{"compound": "Si-C bond-breaking step in wet etching of low-k SiCOH (modeled by the Si(OH)3-CH3 cluster) by HF in water", "system": "+1 explicit H2O, [etchant] = 1 M, associative route", "method": "ωB97M-V/SMD//B3LYP-D4", "remark": "this method missed its lab check", "electronic energy of the reactant complex relative to the separated reactants [kJ/mol]": -25.4, "electronic energy of the first transition state relative to the separated reactants (Si-F forms) [kJ/mol]": 111.7, "electronic energy of the intermediate relative to the separated reactants (adduct) [kJ/mol]": 89.6, "electronic energy of the second transition state relative to the separated reactants (Si-C breaks and H transfer) [kJ/mol]": 120.8, "electronic energy of the product complex relative to the separated reactants [kJ/mol]": -128.5}
{"compound": "2HF-mediated cleavage of the Si–O bond in the SiO_xN_y cluster Si(NH2)2(OH)–OSiH3 in aqueous solution", "system": "3 additional explicit water molecules, 1 M preassociated etchant, associative pathway", "method": "ωB97M-V/SMD//B3LYP-D4", "remark": "this method missed its lab check", "electronic energy of the reactant complex relative to the separated reactants [kJ/mol]": -74.5, "electronic energy of the first transition state relative to the separated reactants (Si-F forms and H transfer) [kJ/mol]": -61.0, "electronic energy of the first intermediate relative to the separated reactants (adduct) [kJ/mol]": -122.7, "electronic energy of the second transition state relative to the separated reactants (2 H transfers) [kJ/mol]": -106.5, "electronic energy of the second intermediate relative to the separated reactants (adduct) [kJ/mol]": -158.0, "electronic energy of the third transition state relative to the separated reactants (Si-O forms and H transfer) [kJ/mol]": -117.4}
{"compound": "aqueous Al(OH)2(H2O)-AsH2 + HBr reaction (Al–As cleavage, AlAs cluster model)", "system": "direct reaction with 1 M pre-associated etchant without forming an adduct, 3 extra explicit solvent waters", "method": "ωB97M-V/SMD//B3LYP-D4", "remark": "this method missed its lab check; includes the metal's uptake of water; the metal may hold too few waters", "electronic energy of the reactant complex relative to the separated reactants [kJ/mol]": -94.5, "electronic energy of the first transition state relative to the separated reactants (H transfer) [kJ/mol]": -27.2, "electronic energy of the intermediate relative to the separated reactants (with the bond whole and no new group other than water on the metal) [kJ/mol]": -124.3, "electronic energy of the second transition state relative to the separated reactants (Al-Br forms and Al-As breaks) [kJ/mol]": -87.7, "electronic energy of the product complex relative to the separated reactants [kJ/mol]": -127.0}
{"compound": "aqueous oxidation of the Si-H bond of SiH(CH3)2-H (a cluster model of hydrogen-rich SiC or SiCO) by HO2⁻", "system": "+3 explicit H2O, 1 M etchant, 1-step oxidation", "method": "ωB97M-V/SMD//B3LYP-D4", "remark": "this method missed its lab check", "electronic energy of the reactant complex relative to the separated reactants [kJ/mol]": -18.3, "electronic energy of the transition state relative to the separated reactants (Si-O forms, H-O forms, Si-H breaks, O-O breaks and H transfer) [kJ/mol]": 43.5, "electronic energy of the product complex relative to the separated reactants [kJ/mol]": -478.5}
{"compound": "the aqueous cleavage of the Ge-O bond of Ge(OGeH3)2(OH)-OGeH3 (a cluster model of GeO2) by H3PO4", "system": "3 further explicit waters, etchant at 1 mol/L, associative path", "method": "ωB97M-V/SMD//B3LYP-D4", "remark": "this method missed its lab check", "electronic energy of the reactant complex relative to the separated reactants [kJ/mol]": -65.2, "electronic energy of the first transition state relative to the separated reactants (Ge-O forms) [kJ/mol]": -46.9, "electronic energy of the first intermediate relative to the separated reactants (adduct) [kJ/mol]": -51.7, "electronic energy of the second transition state relative to the separated reactants (2 H transfers) [kJ/mol]": -40.5, "electronic energy of the second intermediate relative to the separated reactants (adduct) [kJ/mol]": -68.4, "electronic energy of the third transition state relative to the separated reactants (Ge-O breaks) [kJ/mol]": -44.7}
{"compound": "wet-etch cleavage of the Si-O bond of Si(CH2OH)(OH)2-OSiH3 by HF2⁻ in water (cluster stand-in for a low-k film or silane monolayer)", "system": "1 M etchant, 3 more waters treated explicitly, associative channel", "method": "ωB97M-V/SMD//B3LYP-D4", "remark": "this method missed its lab check", "electronic energy of the reactant complex relative to the separated reactants [kJ/mol]": -61.1, "electronic energy of the first transition state relative to the separated reactants (Si-F forms) [kJ/mol]": -38.8, "electronic energy of the intermediate relative to the separated reactants (adduct) [kJ/mol]": -52.7, "electronic energy of the second transition state relative to the separated reactants (Si-O breaks and H transfer) [kJ/mol]": -26.3, "electronic energy of the product complex relative to the separated reactants [kJ/mol]": -56.3}
{"compound": "oxidation of the Si-H bond of Si(OH)-H on an edge of an H-saturated ten-atom Si cage, a cluster model of the (100) silicon face, by H2O2 in aqueous HCl", "system": "3 more explicit waters, c(etchant) = 1 mol/L, etchant preassembled, oxidation in multiple steps", "method": "ωB97M-V/SMD//B3LYP-D4", "remark": "this method missed its lab check", "electronic energy of the reactant complex relative to the separated reactants [kJ/mol]": -42.5, "electronic energy of the first transition state relative to the separated reactants (Si-O forms and H transfer) [kJ/mol]": -11.5, "electronic energy of the first intermediate relative to the separated reactants (adduct) [kJ/mol]": -18.0, "electronic energy of the second transition state relative to the separated reactants (H transfer) [kJ/mol]": -11.7, "electronic energy of the second intermediate relative to the separated reactants (adduct) [kJ/mol]": -13.3, "electronic energy of the third transition state relative to the separated reactants (H-O forms, Si-H breaks, O-O breaks and 2 H transfers) [kJ/mol]": 55.6}
{"compound": "the aqueous oxidation of the Ge-Si bond of Ge(SiH3)2(OH)-SiH3 (a cluster model of SiGe) by ClO⁻", "system": "3 further explicit waters, etchant at 1 mol/L, multistep oxidation", "method": "ωB97M-V/SMD//B3LYP-D4", "remark": "this method missed its lab check", "electronic energy of the reactant complex relative to the separated reactants [kJ/mol]": -44.2, "electronic energy of the first transition state relative to the separated reactants (Si-O forms) [kJ/mol]": -41.0, "electronic energy of the intermediate relative to the separated reactants (with the bond whole) [kJ/mol]": -46.4, "electronic energy of the second transition state relative to the separated reactants (Ge-O forms, Ge-Si breaks and O-Cl breaks) [kJ/mol]": -36.0, "electronic energy of the product complex relative to the separated reactants [kJ/mol]": -484.4}